Task: estimate the PBEsol result for AlY<sub>4</sub>S<sub>3</sub> [I4/mmm].
Answer: bulk modulus B<sub>0</sub> 83 GPa

Q: What does HSE06 give for AlAuGeSe<sub>4</sub> [I-4] (on the lattice of AuAlSiSe4)?
A: The bulk modulus B<sub>0</sub> is 44 GPa.

Task: estimate the r2SCAN result for SnCa<sub>2</sub>N<sub>2</sub> [C2/m].
Answer: bulk modulus B<sub>0</sub> 81 GPa

Task: estimate the r2SCAN result for Ta6O [C2/m].
Answer: bulk modulus B<sub>0</sub> 218 GPa

Q: What does PBEsol give for AlCo<sub>2</sub>Ge [Fm-3m]?
A: The bulk modulus B<sub>0</sub> is 199 GPa.

Task: estimate the SevenNet-l3i5 (machine-learned potential) result for InLa<sub>4</sub>SbSe<sub>2</sub> [P2/m].
Answer: bulk modulus B<sub>0</sub> 55 GPa

Task: estimate the LDA result for Pb2CdS3 [I4/mmm].
Answer: bulk modulus B<sub>0</sub> 64 GPa

Q: What does MACE-MPA-0+D3(BJ) (machine-learned potential) give for SnHfSr<sub>3</sub>O<sub>7</sub> [I4mm]?
A: The bulk modulus B<sub>0</sub> is 138 GPa.

Task: estimate the PBEsol result for BaSrRhH5 [Imm2].
Answer: bulk modulus B<sub>0</sub> 41 GPa

Task: estimate the SevenNet-l3i5 (machine-learned potential) result for RuCrTi2N4 [P-6m2].
Answer: bulk modulus B<sub>0</sub> 266 GPa

Q: What does PBEsol give for PtCoLaSi<sub>2</sub> [P4/nmm]?
A: The bulk modulus B<sub>0</sub> is 148 GPa.

Q: What does PET-MAD-S 1.6 (machine-learned potential) give for SrGeF<sub>6</sub> [R-3m]?
A: The bulk modulus B<sub>0</sub> is 66 GPa.

Q: What does MACE-MPA-0+D3(BJ) (machine-learned potential) give for C<sub>2</sub>H<sub>7</sub>ClN<sub>4</sub>O<sub>4</sub>Te [P-1]?
A: The bulk modulus B<sub>0</sub> is 20 GPa.

Q: What does MACE-MPA-0 (machine-learned potential) give for Pb<sub>4</sub>N<sub>2</sub>BrI [R-3m]?
A: The bulk modulus B<sub>0</sub> is 49 GPa.

Q: What does PET-OMAD-S (machine-learned potential) give for Ir<sub>2</sub>VTiY [I-4m2]?
A: The bulk modulus B<sub>0</sub> is 160 GPa.

Q: What does LDA give for CrAl [P4/nmm]?
A: The bulk modulus B<sub>0</sub> is 175 GPa.

Task: estimate the PET-OMat-S (machine-learned potential) result for InZr<sub>6</sub>Hf [Amm2].
Answer: bulk modulus B<sub>0</sub> 85 GPa

Task: estimate the GAM result for UAg<sub>2</sub>F<sub>6</sub> [P-62m].
Answer: bulk modulus B<sub>0</sub> 60 GPa

Task: estimate the LDA result for CaLaSe2 [P4/mmm].
Answer: bulk modulus B<sub>0</sub> 70 GPa

Task: estimate the Stillinger-Weber (force field) result for Zn<sub>3</sub>CdTe<sub>4</sub> [P-4m2].
Answer: bulk modulus B<sub>0</sub> 49 GPa

Q: What does HSE06+D3(BJ) give for C<sub>14</sub>H<sub>8</sub>Te<sub>2</sub> [P2<sub>1</sub>/c]?
A: The bulk modulus B<sub>0</sub> is 10 GPa.

Q: What does r2SCAN give for PtAg<sub>2</sub>Sr<sub>2</sub>O<sub>2</sub>Se<sub>2</sub> [I4/mmm]?
A: The bulk modulus B<sub>0</sub> is 79 GPa.

Task: estimate the r2SCAN result for IrKSe<sub>2</sub> [R-3m].
Answer: bulk modulus B<sub>0</sub> 64 GPa

Task: estimate the EAM (force field) result for Fe3Pt [P2/m].
Answer: bulk modulus B<sub>0</sub> 243 GPa

Task: estimate the PBEsol result for Fe<sub>2</sub>YC<sub>2</sub> [I4/mmm] (on the lattice of LaFe2C2).
Answer: bulk modulus B<sub>0</sub> 110 GPa

Task: estimate the MACE-MPA-0 (machine-learned potential) result for Ru<sub>7</sub>Ge<sub>4</sub> [Imm2].
Answer: bulk modulus B<sub>0</sub> 197 GPa

Q: What does r2SCAN give for Tl<sub>5</sub>FeY [I4/mmm]?
A: The bulk modulus B<sub>0</sub> is 54 GPa.

Task: estimate the PBEsol result for PuAl [P4/mmm].
Answer: bulk modulus B<sub>0</sub> 59 GPa

Experimentally, InN (wurtzite, P63mc) has a bulk modulus of 139 GPa (X-ray).
Q: What does MACE-MPA-0 (machine-learned potential) give for InN [P4<sub>2</sub>/mnm]?
A: The bulk modulus B<sub>0</sub> is 110 GPa.

Q: What does HSE06 give for NaRuS2 [P-3m1]?
A: The bulk modulus B<sub>0</sub> is 74 GPa.

Q: What does PBEsol give for Hf2GaC [R3m]?
A: The bulk modulus B<sub>0</sub> is 146 GPa.

Task: estimate the PET-OMat-S (machine-learned potential) result for AgCu<sub>2</sub>Ga [P4/mmm] (on the lattice of AuCu2Ag).
Answer: bulk modulus B<sub>0</sub> 86 GPa